| Compound | Space group | System | Functional | Remark | Result |
|---|---|---|---|---|---|
| reaction Al(acac)(CH3)* → Al(acac)* + CH3* on Al/Ir-terminated IrAl(110) | - | acac: acetylacetonate | rev-vdW-DF2 | this method puts whole depositions too far uphill | reaction energy with each species adsorbed separately 0.25 eV |
| surface dissociation step Ti(NH2)I2* + * → Ti(NH)I2* + H* on N/Ti-terminated TiN(100) | - | - | rev-vdW-DF2 | - | breaking N-H bond distance at the TS 1.35 angstrom; ν_imag of the transition state (magnitude, slab frozen) 1457 cm-1; q_Bader(ads) at the TS -0.11 e; ZPE correction to the forward barrier -0.15 eV |
| low-density a-InGaZnO4 (ρ = 5.53 g/cm³) | - | Zn atom (bonded to 4 O at 1.94 to 2.09 Å), melt-quench model no. 3, without defects | LAK on r2SCAN geometries | such values missed their lab check; a learned potential made the glass | zinc-67 quadrupolar coupling C_Q 21.0 MHz |
| the gas-phase reaction HfF4(thf) → HfF4 + THF | - | thf: tetrahydrofuran | ωB97M-V//PBE0-D3(BJ) | not checked against measurements | bond strength as the dissociation enthalpy at T = 298 K 99.9 kJ/mol; reaction Gibbs free energy at 298 K and 1 bar 58 kJ/mol; reaction Gibbs free energy at 500 K and 1 bar 27 kJ/mol; reaction Gibbs free energy at 700 K and 1 bar -3 kJ/mol |
| amorphous SiO2 between W(110) electrodes with 1.8 more O per nm² | - | model's only W atom bonded to ten W, one O and one Si in the electrode in a stack | PBEsol on r2SCAN geometries | atoms' shifts narrowly missed their lab check; one small model of the interface; the stack has a lower, rebuilt form | W 4f initial-state BE shift from the mean line within the electrode 0.10 eV |
| bare molybdenum(110) | - | reaction AlMe3 → AlMe2* + Me* (AlMe3 = trimethylaluminium), 1.12 nm² surface unit cell, gas-phase pressure of 10 Pa | transition-state theory on rev-vdW-DF2//r2SCAN+rVV10 | this method missed its lab check on sticking probabilities; a lower path may exist; a lower, reacted state exists | log10 k_fwd (k_fwd in s⁻¹, adsorbed reactant) at 250 °C 12.8 |
| diamond-cubic Ge | Fd-3m | Cr on Ge's site, in its lowest form at each charge | DD-r2SCAN | - | relaxation volume for q = -2, EF at the VBM 7.4 Å³; relaxation volume at charge -2, Fermi level at the bottom of the conduction band -8.1 Å³; lowest (most negative or least positive) strain derivative of the formation energy among defect orientations, (001) biaxial tension, charge state -2, Fermi level at the valence band maximum -116 meV/%; upper bound over defect orientations of the formation energy change per unit tensile biaxial strain in the (001) plane, charge -2, Fermi level at VBM -9 meV/%; minimum ∂E_form/∂ε over orientations, uniaxial tension along [110] with lateral relaxation, charge state -2, Fermi level at Ev -57 meV/%; strain coefficient of the formation energy (tension positive) for uniaxial loading along [110] with free lateral relaxation, most positive over orientations, charge -2, Fermi level at EV -4 meV/% |
| gas-phase dissociative attachment (e + Os(OH)4 → OH + Os(OH)3⁻) | - | - | r2SCAN-D4//ωB97X-D3(BJ) | not checked against measurements; a ground state's spin is unsure | thermodynamic threshold energy at 0 K 2.29 eV |